Ta2CSb2 (R-3m), sheet, 1 layer; LDA (remark: doubtful: it includes the strain energy of another functional's geometry); formation energy from the elements: -0.32 eV per atom
Ca2Ir2Ni (Immm); HSE06 (remark: doubtful: it includes the strain energy of another functional's geometry); formation energy from the elements: -0.35 eV per atom
Pd2Te2SeS (P3m1, #156), 2D slab, 1-layer slab; rVV10; formation energy from the elements: -0.15 eV per atom
Pd25Ge9 (P-3); LDA (remark: doubtful: it includes the strain energy of another functional's geometry); formation energy from the elements: -0.44 eV per atom